Crystal  Space group  System  Functional  Remark  Result
In2TeSe  P-3m1  sheet, 1 layer  DFT (LDA)  -  electron band mass 0.16 m0
Ag3NO3Se  R3c  As at the N position, sublattice concentration 1/4  DFT-PBEsol  -  substitution energy -1.06 eV
CoPd  -  slab model of the (0001) surface, ~8 Å thick ({111} of the parent cubic lattice), outermost Pd replaced by Ru  DFT (LDA)  -  electronic density of states near the Fermi level (within about 0.2 eV) 1.880 states/eV per atom; spin polarization near E_F -10.70 %; highest spin magnetic moment among all atomic sites 1.235 μB
SnAgAuInBi  P3m1  -  r2SCAN+D3(BJ)-ATM  doubtful: the cell and its end members may not have kept one structure  ΔH_mix relative to SnAu2InBi (P3m1) and SnAg2InBi (P3m1) 82.61 meV per atom
Be3HgMg2Te6  Cm  -  DFT-HSE06  -  hole effective mass m_h* harmonically averaged over directions 0.427 m0
In2BSb3  I-4m2  -  DFT-HSE06  -  electronic density of states near the Fermi level (within about 0.4 eV) 0.057 states/eV per atom
Al2Sn2Si2O11  P-1  -  rev-vdW-DF2  -  volume per atom 14.3 A^3/atom
NiPS  P21/c  (100) surface, 11.0 Å film  MACE-MPA-0 (machine-learned potential)  -  γ_surf 0.22 J/m²
HfNbCS  P-6m2  (11-20) surface, 8.3 Å film  DFT-r2SCAN  -  γ_surf 2.26 J/m²
HfMoZr6O16  I222  -  DFT (LDA)  -  net spin moment 0.08 μB per atom
In4PAs3  Pmn21  (010) surface, 17.1 Å film  DFT-PBEsol  -  IP 4.88 eV
V2CdCl6  C2/m  -  rVV10  not the ground state  volume per atom 23.0 A^3/atom
TaIr3Al2  P4/mmm  Ni at the Al position, sublattice concentration 1/8  DFT-HSE06  doubtful: it includes the strain energy of another functional's geometry  substitution energy 2.34 eV
Pd7Au5(100) surface  C2/m  12.8 Å thick film  GAM  -  electronic density of states near the Fermi level (within about 0.2 eV) 1.163 states/eV per atom
CrMo2C2  C2/m  -  DFT-PBEsol  -  electronic density of states near the Fermi level (within about 0.4 eV) 0.781 states/eV per atom; spin polarization near E_F 24.83 %; shear modulus (VRH average) 110.5 GPa; isotropic Young's modulus in the Voigt–Reuss–Hill (VRH) scheme 293.6 GPa; highest spin magnetic moment among all atomic sites 1.145 μB; Poisson's ratio (Hill) 0.328
Ru2PtCuAl2  P4/mmm  Zn at the Pt position, sublattice concentration 1/4  DFT-PBEsol  -  substitution energy 1.60 eV
Fe5CoNi4  P4/m  (101) surface, 8.9 Å film  DFT-PBEsol  -  γ_surf 2.97 J/m²
Ba2Ag6In  P-3m1  -  DFT-r2SCAN  -  volume per atom 25.0 A^3/atom
Mg2Ir5GaB2  P4/mbm  In at the Ga position, sublattice concentration 1/4  r2SCAN+rVV10  doubtful  electronic density of states near the Fermi level (within about 0.4 eV) 0.269 states/eV per atom
CsCuZnSe2  Cmme  neutral Zn vacancy, 30-atom simulation cell  DFT (LDA)  -  computed widest DOS gap near the Fermi level E_F 1.458 eV; computed ε(lowest unoccupied) − ε(highest occupied) 0.000 eV
HoAu2  I4/mmm  -  PBEsol+U  doubtful  electronic density of states near the Fermi level (within about 0.2 eV) 0.382 states/eV per atom; ⟨v_F⟩ 6.394 10⁵ m/s; spin polarization near E_F -7.21 %
melilite-type Sr2CuSi2O7  -  -  DFT-PBEsol  -  formation energy from the elements -2.62 eV per atom
Mg4Zn4S5Te3  P3m1  P at the S position (site 3 of 5), sublattice concentration 1/15  DFT-PBEsol  -  substitution energy 1.78 eV
Nb7S12  C2/m  isolated sheet, layer number N = 1  DFT (LDA)  -  WF 6.24 eV
Y3NiGa3Sn2(10-10) surface  P-62m  12.4 Å thick film  DFT-r2SCAN  -  γ_surf 0.84 J/m²
Zr5Fe4Co(110) surface  P4/mmm  8.8 Å thick film  DFT-HSE06  -  net spin moment 0.69 μB per atom
FeCo4Ni  P3m1  -  HSE12  doubtful: the run may have ended in a false, metastable or unconverged electronic or spin state  electronic density of states near the Fermi level (within about 0.2 eV) 0.369 states/eV per atom; spin polarization near E_F -45.62 %; highest spin magnetic moment among all atomic sites 3.153 μB
M-GdNbO4  -  -  PBEsol+U  -  highest spin magnetic moment among all atomic sites 6.847 μB
In2GaPAs2  Pm  Ge at the As position (site 4 of 4), sublattice concentration 1/8  r2SCAN+rVV10  -  substitution energy 1.37 eV
Ga6P2As3Sb  Pmm2  In at the Ga position (site 1 of 4), sublattice concentration 1/12  WC  doubtful: it includes the strain energy of another functional's geometry  substitution energy 0.40 eV
CaAg4Zn2  I4/mmm  (100) surface, 10.4 Å film  DFT-PBEsol  doubtful  electronic density of states near the Fermi level (within about 0.2 eV) 0.421 states/eV per atom
LaPdZn  P31m  Y at the La position, sublattice concentration 1/9  r2SCAN+SOC  doubtful: it includes the strain energy of another functional's geometry  substitution energy -0.10 eV